DFT results

formula & system & theory & remark & energy barrier to polarisation reversal, ΔE$_{b}$ [meV per formula unit] & energy of the switched state relative to the initial state, with the dopant sites unchanged [meV per formula unit] \\
\hline
boron-doped wurtzite GaN (8.33% of cation sites) & biaxially strained (-3%) (0001) film, single Ga$_{44}$B$_{4}$N$_{48}$ SQS, coherent polarization reversal through the layered hexagonal phase & LDA & not checked against measurements & 582.1 & -0.1 \\